First-principles data

Q: What does PET-OMat-S (machine-learned potential) give for TiV2CN2 (space group I4/mmm)?
A: The bulk modulus K is 277 GPa.

Task: estimate the HSE06 result for Na3MoO4 (space group I-42m) (lattice parameters set to Na3CrO4 values).
Answer: calculated energy gap 2.18 eV